* (11-20) LaTlSeTe surface in #160, 11.2 Å film: HSE12s+SOC electron affinity 3.00 eV
* ScSe2, freestanding sheet: r2SCAN electron affinity 4.42 eV
* barium nickel tetrafluoride (BaNiF4) in #36, (010) surface plane, 7.2 Å film: HSE06 electron affinity 2.81 eV
* (010) Ga3Al2As3Sb2 surface in #8, 4.1 Å film: HSE06 electron affinity 3.45 eV
* (100) In2AlAs2Sb surface in #119, 4.3 Å film: r2SCAN+SOC electron affinity 3.59 eV
* KSrRhH6 in F-43m, (110) surface, 10.8 Å film: mBEEF electron affinity 1.84 eV
* (010) B4PAs2Sb surface in #8, 8.5 Å film: HSE06 electron affinity 4.52 eV
* nickel(II) tungstate (NiWO4) in #14, (010) surface plane, 9.3 Å film: r2SCAN electron affinity 5.61 eV
* (010) LaO2 surface in #12, 4.1 Å film: MVS electron affinity 0.55 eV
* CoAlCl6, substitutional rhodium impurity at the cobalt site (RhCo) in a sheet, 1 in 4: LDA electron affinity 5.58 eV
* TlCuS in #129, freestanding sheet, 2 layers: rVV10 electron affinity 2.83 eV
* (11-20) BaOsF6 surface in #166, 11.3 Å film: r2SCAN electron affinity 5.29 eV
* Mo2SSe2Te in #12, freestanding sheet, 1 layer: HSEsol (remark: doubtful) electron affinity 3.35 eV
* manganese(II) orthogermanate (Mn2GeO4) in #55, (010) surface plane, 13.9 Å film: HSE06 (remark: not the ground state) electron affinity 3.20 eV
* (11-20) CaHgI2 surface in #166, 19.7 Å film: PBEsol electron affinity 2.60 eV
* ThNiSi in I41md, (110) surface, 4.3 Å film: HSE06 electron affinity 3.06 eV
* (010) MgHg2SeTe2 surface in #8, 9.0 Å film: PBEsol electron affinity 4.22 eV
* (11-20) Al2BPAs2 surface in #156, 7.5 Å film: LDA electron affinity 4.67 eV
* CoO8Cl2 in #148, freestanding sheet, 2 layers: rVV10 electron affinity 6.56 eV
* (010) SnGeSeTe surface in #160, 6.3 Å film: AM05 electron affinity 4.01 eV
* InGeS3 in #12, freestanding sheet, 2 layers: r2SCAN+D3(BJ)-ATM electron affinity 4.79 eV
* SnN2 in Pa-3, (001) surface, 5.1 Å film: PBEsol electron affinity 4.11 eV
* zirconium trisulphide (ZrS3), freestanding sheet: rev-vdW-DF2 electron affinity 4.86 eV
* magnesium orthogermanate (Mg2GeO4) in #55, (010) surface plane, 9.0 Å film: PBEsol electron affinity 3.30 eV